DFT results

[PBEsol on HSE06 geometries] alpha-quartz silicon dioxide in P3221, defect pair of substitutional gallium on the silicon site and substitutional carbon on the oxygen site (GaSi–CO), charge -1, spin 1, about C1 symmetry, nucleus: O with 2 Si at 1.61 to 1.62 Å, 2.81 Å from the atom with the most spin: isotropic ¹⁷O hyperfine coupling a = -9.05 MHz, axial ¹⁷O hyperfine coupling b (A∥ = a + 2b) = -2.82 MHz, quadrupole coupling eQVzz/h of ¹⁷O = -4.95 MHz, net spin on the atom (in its Voronoi cell) = 0.041 electrons
[DD-PBE0 on HSE06 geometries] monoclinic hafnia in P21/c, substitutional copper on the hafnium site (CuHf), charge 0, spin 1/2, about C1 symmetry, nucleus: O with 1 Cu at 1.86 Å and 2 Hf at 2.13 to 2.17 Å, 2.77 Å from the atom with the most spin (remark: a lower, rearranged state exists): isotropic ¹⁷O hyperfine coupling a = -6.55 MHz, axial ¹⁷O hyperfine coupling b (A∥ = a + 2b) = -4.43 MHz, quadrupole coupling eQVzz/h of ¹⁷O = -7.24 MHz, net spin on the atom (in its Voronoi cell) = 0.025 electrons